Experiment gives CdS (hexagonal, P63mc) a bulk modulus of 59 GPa (293 K, polycrystal average from single-crystal data). At the Stillinger-Weber (force field) level, zinc-blende CdS (space group F-43m) shows a bulk modulus K of 61 GPa. At the GGA-PBEsol level, SrAcFeO4 (space group I4mm) (parallel magnetic moments) shows a lattice constant a of 3.792 Å, a unit-cell edge length c of 13.10 Å, a density of 7.663 g/cm^3 and a mean NN distance of 2.152 Å. Experiment gives Li2GeO3 (Cmc21) a density of 3.5 g/cm³ (single crystal, 293 K, ultrasonic velocity). At the r²SCAN level, Li2GeO3 (space group Cc) shows a density of 3.547 g/cm^3, a mean NN distance of 1.801 Å, a lattice constant a of 5.366 Å, a b-axis lattice constant of 9.422 Å, a unit-cell edge length c of 5.222 Å and a lattice parameter β (conventional cell) of 107.4 deg. At the GGA-PBEsol level, RbLiMoO4 (space group P31c) (biaxially strained by -0.5% in the (0001) plane) shows an average volume per atom of 17.8 Å³/atom. According to LAK, Ta3Mo5 (space group R32) has a N(E) within ~0.2 eV of EF of 0.768 states/eV per atom. At the r²SCAN level, Mg7MnO8 (space group P4/mmm) ([110] axis strained uniaxially by -0.5%) shows an average transverse strain of 0.099 %. At the GGA-PBEsol level, Cs4Au2AsP (space group Amm2) shows an electron band mass of 0.38 mₑ. According to MACE-MPA-0 (machine-learned potential), Ti2Pt2InSb (space group I-42d) (biaxially strained by +1.2% in the (001) plane) has a strain energy of 2.973 meV atom⁻¹ and a mean biaxial stress (tension positive) of 1.960 GPa. According to HSE06+D3(BJ), C2H6N10S2 (space group P-1) (at 6 GPa) has an average volume per atom of 8.8 Å³/atom. At the DFT-LDA level, Ga7AlSe5S3 (space group P3m1) (biaxially strained by +0.75% in the (0001) plane) shows a calculated band gap Eg of 0.95 eV. According to GGA-PBEsol, Si3C2Ge (space group C222) (at 3 GPa) has an average volume per atom of 13.1 Å³/atom. According to HSE12s, BaRu2AsP (space group I4mm) has a calculated band gap Eg of 0.00 eV. Experimentally, unstrained Ga2S3 (Cc) has a band gap of 3.2 eV. At the r²SCAN level, alpha′-Ga2S3 (space group Cc) (+2.25% [001]/[010] shear strain) shows a calculated Eg^dir of 2.322 eV. According to TPSS, Sr2PtAl (space group R3m) (biaxially strained by -1.2% in the (0001) plane) has a N(E) within ~0.2 eV of EF of 0.794 states/eV per atom and an average electron speed at the Fermi level of 4.168 10⁵ m/s. At the r²SCAN level, HfPtGe (space group Pnma) (lattice fixed to that of WPtGe) shows a Debye temperature ΘD from the average sound velocity of 340.0 K. According to MACE-MPA-0 (machine-learned potential), Hf6VSb2 (space group P-62m) has an average volume per atom of 21.2 Å³/atom. According to HSE, Ta8GaP3 (space group P422) has a calculated band gap Eg of 0.00 eV. According to M08-SO, Pb3CdSe4 (space group Amm2) has a calculated Eg^dir of 2.874 eV and a median optical transition energy of 5.216 eV. According to GGA-PBEsol, Al3Co (space group Immm) has a N(E) within ~0.2 eV of EF of 0.366 states/eV per atom and an average electron speed at the Fermi level of 6.507 10⁵ m/s. At the PET-OMat-S (machine-learned potential) level, Pt3C (space group P6322) shows an average volume per atom of 13.7 Å³/atom. At the GGA-PBEsol level, Mg2CrN3 (space group C2/c) shows a calculated band gap Eg of 0.00 eV. At the MACE-MPA-0 (machine-learned potential) level, SnGe3S2Te2 (space group R-3m) shows an enthalpy of formation of -0.18 eV atom⁻¹. According to HSE06+D3(BJ), In2Ga4Te3S3 (space group Cm) has a calculated band gap Eg of 1.88 eV. At the r²SCAN+rVV10 level, WCo2 (space group C2/m) shows an average volume per atom of 11.8 Å³/atom. At the rev-vdW-DF2 level, NbSn2S2Se4 (space group P3m1) (biaxially strained by -2.4% in the (0001) plane) shows a N(E) within ~0.2 eV of EF of 0.538 states/eV per atom, a strain energy of 13.01 meV atom⁻¹ and a mean biaxial stress (tension positive) of -3.468 GPa. At the r²SCAN level, Sr2IrInO6 (space group C2/m) (biaxially strained by +1.5% in the (001) plane) shows a magnetic moment per atom of 0.20 μB per atom. At the r²SCAN level, LiCoN (space group Pmn21) (biaxially strained by +4.5% in the (010) plane) shows an average volume per atom of 9.8 Å³/atom. At the TM level, ZrMn2Zn3 (space group P4/mmm) (remark: not the ground state) shows a magnetic moment per atom of 1.05 μB per atom. According to PET-OMat-S (machine-learned potential), half-Heusler TiCoAs (space group F-43m) has a bulk modulus K of 155 GPa. According to PET-OMAD-S (machine-learned potential), CaNiBr6 (space group R-3) has a bulk modulus K of 31 GPa. At the PET-MAD-S 1.6 (machine-learned potential) level, AuCu3Sn4 (space group C2/m) (biaxially strained by -1.6% in the (100) plane) shows a strain energy of 4.890 meV atom⁻¹ and a mean biaxial stress (tension positive) of -2.446 GPa. According to HSE, Ru6Ag6CuNi3 (space group Fmm2) (+2.25% [001]/[100] shear strain) has a calculated band gap Eg of 0.00 eV.